[HSE06 on r2SCAN geometries] amorphous ternary oxide containing indium and gallium in a mole ratio of 3 to 1, O atom (bonded to 3 In and 1 Ga; 3.50 Å from the defect) at an O vacancy (charge +2; the missing O was bonded to 2 In and 1 Ga; nearest metals Ga at 2.3 Å, In at 2.5 Å, In at 2.5 Å, Ga at 2.6 Å and In at 2.9 Å) (remark: such values missed their lab check; a learned potential made the glass): quadrupole coupling C_Q of ¹⁷O = 5.26 MHz
[LAK on r2SCAN geometries] amorphous indium gallium zinc oxide with an atomic ratio of In:Ga:Zn = 3:1:1, O atom (bonded to 3 In and 1 Zn; 2.38 Å from the defect) at an O vacancy (charge +2; the missing O was bonded to 2 In and 1 Ga; nearest metals Ga at 1.7 Å, In at 2.1 Å, In at 2.3 Å, In at 3.2 Å and Ga at 3.3 Å) (remark: such values missed their lab check; a learned potential made the glass): quadrupole coupling C_Q of ¹⁷O = -1.33 MHz
[HSE06 on r2SCAN geometries] amorphous indium gallium zinc oxide with an atomic ratio of In:Ga:Zn = 5:1:3, O atom (bonded to 4 In; 3.16 Å from the defect) at interstitial H (charge -1; as H on metal; nearest metals In at 1.8 Å, In at 2.0 Å, Zn at 2.5 Å, Zn at 2.7 Å and In at 2.9 Å) (remark: such values missed their lab check; a learned potential made the glass; usually not the lowest form at this charge): quadrupole coupling C_Q of ¹⁷O = -1.51 MHz
[HSE06 on r2SCAN geometries] amorphous In-Ga-Zn oxide (In:Ga:Zn = 2:1:3), O atom (bonded to 4 Zn; 3.03 Å from the defect) at interstitial H (charge -1; as a hydroxyl; nearest metals Zn at 2.4 Å, Zn at 2.5 Å, Ga at 2.5 Å, In at 2.8 Å and Ga at 3.0 Å) (remark: such values missed their lab check; a learned potential made the glass; metals trap two of the electrons, and in HSE06 such forms are almost never as stable as charge +1; includes a lasting rearrangement of the glass): quadrupole coupling C_Q of ¹⁷O = 1.74 MHz
[LAK on r2SCAN geometries] amorphous In-Zn oxide (In:Zn = 5:1), O atom (bonded to 4 In; 2.75 Å from the defect) at an O vacancy holding two H (charge 0; as two H on metals; the missing O was bonded to 2 In and 1 Zn; nearest metals Zn at 1.9 Å, In at 2.2 Å, In at 2.4 Å, Zn at 3.2 Å and In at 3.4 Å) (remark: such values missed their lab check; a learned potential made the glass; the structure isn't a minimum in HSE06): quadrupole coupling C_Q of ¹⁷O = 3.15 MHz
[HSE06 on r2SCAN geometries] InGaZnO4 in a low-density amorphous state at 5.53 g/cm³, O atom (bonded to 1 Ga and 2 Zn; 3.10 Å from the defect) at an O vacancy holding one H (charge -1; as H on metal; the missing O was bonded to 1 Ga and 2 Zn; nearest metals Zn at 1.2 Å, Zn at 1.8 Å, Ga at 1.9 Å, Zn at 3.3 Å and Ga at 3.8 Å) (remark: such values missed their lab check; a learned potential made the glass; it may ionize in a larger cell; metals trap two of the electrons, and in HSE06 such forms are almost never as stable as charge +1): quadrupole coupling C_Q of ¹⁷O = 5.31 MHz
[r²SCAN] amorphous indium gallium zinc oxide with an atomic ratio of In:Ga:Zn = 3:2:1, O atom (bonded to 3 In and 2 Zn; 2.32 Å from the defect) at an O vacancy (charge 0; the missing O was bonded to 2 In, 1 Ga and 1 Zn; nearest metals In at 1.7 Å, Ga at 1.8 Å, Zn at 2.2 Å, In at 2.4 Å and In at 3.4 Å) (remark: such values missed their lab check; a learned potential made the glass; the sign means little, as η is near 1): quadrupole coupling C_Q of ¹⁷O = -1.74 MHz, field-gradient asymmetry η = 0.91
[HSE06 on r2SCAN geometries] amorphous In-Ga-Zn oxide (In:Ga:Zn = 1:4:1), O atom (bonded to 3 Ga; 2.90 Å from the defect) at interstitial H (charge -1; as a hydroxyl; nearest metals Ga at 2.4 Å, Ga at 2.5 Å, Ga at 2.6 Å, Ga at 3.0 Å and In at 3.1 Å) (remark: such values missed their lab check; a learned potential made the glass; metals trap two of the electrons, and in HSE06 such forms are almost never as stable as charge +1): quadrupole coupling C_Q of ¹⁷O = 5.14 MHz
[HSE06 on r2SCAN geometries] amorphous ternary oxide containing indium and zinc in a mole ratio of 1 to 1, O atom (bonded to 3 In and 1 Zn; 3.47 Å from the defect) at an O vacancy (charge 0; the missing O was bonded to 3 In and 1 Zn; nearest metals Zn at 1.6 Å, In at 2.0 Å, In at 2.0 Å, In at 2.9 Å and In at 3.1 Å) (remark: such values missed their lab check; a learned potential made the glass): quadrupole coupling C_Q of ¹⁷O = -2.74 MHz
[r²SCAN] amorphous In-Ga oxide (In:Ga = 1:1), O atom (bonded to 1 In and 2 Ga; 3.15 Å from the defect) at an O vacancy (charge +2; the missing O was bonded to 2 In and 1 Ga; nearest metals In at 2.1 Å, In at 2.7 Å, Ga at 3.0 Å, Ga at 3.0 Å and Ga at 3.2 Å) (remark: such values missed their lab check; a learned potential made the glass; includes a lasting rearrangement of the glass): quadrupole coupling C_Q of ¹⁷O = -4.90 MHz, field-gradient asymmetry η = 0.84
[HSE06 on r2SCAN geometries] amorphous In-Zn oxide (In:Zn = 2:1), O atom (bonded to 4 In; 3.89 Å from the defect) at an O vacancy holding two H (charge +2; as one H on metal and a hydroxyl; the missing O was bonded to 2 In and 2 Zn; nearest metals Zn at 2.2 Å, In at 2.2 Å, Zn at 2.3 Å, In at 2.6 Å and In at 2.9 Å) (remark: such values missed their lab check; a learned potential made the glass; includes a lasting rearrangement of the glass; the sign means little, as η is near 1): quadrupole coupling C_Q of ¹⁷O = 1.26 MHz
[r²SCAN] amorphous indium gallium zinc oxide with an atomic ratio of In:Ga:Zn = 1:1:2, O atom (bonded to 1 In and 2 Zn; 1.67 Å from the defect) at interstitial H (charge -1; as a hydroxyl; nearest metals Zn at 2.4 Å, Zn at 2.5 Å, Zn at 2.6 Å, Zn at 2.7 Å and In at 2.8 Å) (remark: such values missed their lab check; a learned potential made the glass; it may ionize in a larger cell; metals trap two of the electrons, and in HSE06 such forms are almost never as stable as charge +1): quadrupole coupling C_Q of ¹⁷O = 3.19 MHz, field-gradient asymmetry η = 0.61